HLE16 predicts that the (100) surface of Cs2NiBr5 (I4mm) (18.8 Å film) has a largest local spin magnetic moment μ_spin of 0.699 μB.
optB88-vdW gives rhombohedral sodium chromium selenide (NaCrSe2) (R3m, rhombohedral) a largest local spin magnetic moment μ_spin of 3.193 μB. As measured, NaCrSe2 (R-3m) has an ordered moment of 2.36 μB (for Cr, powder neutron diffraction).
r2SCAN gives orthorhombic uranium manganese oxide (UMnO4) (Imma, orthorhombic) a largest local spin magnetic moment μ_spin of 4.381 μB.
r2SCAN+rVV10 gives the neutral point defect V_Nb in cubic iron niobium fluoride (FeNbF6) (Fm-3m, cubic) (32-atom cell) (remark: doubtful: the result may have an error that comes from the set-up or the analysis) a largest local spin magnetic moment μ_spin of 3.791 μB.
r2SCAN predicts that Ca2MnSbO6 (C2/m) (remark: not the ground state) has a largest local spin magnetic moment μ_spin of 3.434 μB.
AM05 predicts that the point defect Si_As in tetragonal rubidium strontium calcium arsenide (Rb2SrCaAs2) (P-4m2, tetragonal) (1 in 8) (remark: doubtful: differences from other cells or methods may come from unequal k-meshes, smearings or other settings) has a largest local spin magnetic moment μ_spin of 0.192 μB.
vdW-DF2 predicts that the point defect Sn_Ni in rhombohedral indium nickel oxide (InNiO3) (R3c, rhombohedral) (1 in 8) has a largest local spin magnetic moment μ_spin of 1.218 μB.
PBEsol predicts that monoclinic MnGeO3(001) (7.7 Å film) (remark: not the ground state) has a largest local spin magnetic moment μ_spin of 4.254 μB.
PBEsol predicts that fluorite UO2 has a largest local spin magnetic moment μ_spin of 1.960 μB. In experiments on it, the ordered moment is 1.78 μB (fluorite, single crystal, for U, 5 K, neutron diffraction).
PBEsol predicts that monoclinic europium indium oxide (EuIn2O4) (C2/m, monoclinic) has a largest local spin magnetic moment μ_spin of 6.304 μB.
HSE06 gives rhombohedral chromium bismuth selenide (Cr4BiSe8) (R-3m, rhombohedral) a largest local spin magnetic moment μ_spin of 3.191 μB.
r2SCAN predicts that trigonal sodium uranium fluoride (Na2UF6) (P-3, trigonal) has a largest local spin magnetic moment μ_spin of 1.677 μB.